With ωB97M-V//PBE0-D3(BJ), we obtain for the gas-phase reaction GeEt4 + H2O → GeEt3(OH) + C2H6 (remark: not checked against measurements) a reaction enthalpy at 298 K of -52.0 kJ mol⁻¹, a G(products) − G(reactants) at 298 K and 1 bar of -60 kJ mol⁻¹, a G(products) − G(reactants) at 500 K and 1 bar of -66 kJ mol⁻¹ and a G(products) − G(reactants) at 700 K and 1 bar of -71 kJ mol⁻¹. Calculations on the elementary step MoF4* → MoF3* + F* on β-Mo2N(001) (Mo/N termination) with harmonic transition-state theory on RPBE//rev-vdW-DF2 yield a log10(kf/s⁻¹) at 200 °C of 5.5, a log10(kf/s⁻¹) at 300 °C of 6.8, a log10(kf/s⁻¹) at 400 °C of 7.8 and a base-10 logarithm of the per-site reverse rate constant in s⁻¹ at 300 °C and unit coverages of 7.2.